GGA-PBEsol gives hexagonal MnNi$_{6}$Hg (space group #187) a net magnetic moment of 0.75 μB per atom.